First-principles data

IrSb$_{2}$ (space group P2$_{1}$/c) (temperature: 300) was studied in Boltzmann equation in PET-MAD, on a structure that the potential relaxed and DFT didn't, where its mean LTC at 300 K (phonon Boltzmann equation, machine-learned force field) equals 14.26 W/mK, its phonon thermal conductivity in the direction of highest conductivity at 300 K from Boltzmann transport calculations with an ML potential equals 16.23 W/mK, its phonon thermal conductivity κ$_{ph}$ in the direction where it is lowest, from the Boltzmann equation with an ML potential at 300 K equals 10.34 W/mK, its lattice thermal conductivity anisotropy ratio κ$_{max}$/κ$_{min}$ at 300 K (BTE, machine-learned potential) equals 1.57, its MLIP-BTE average κ$_{lat}$ at 300 K with no isotope scattering equals 14.41 W/mK and its average phonon broadening relative to mode frequency at 300 K from the BTE with a machine-learning force field equals 0.31 %.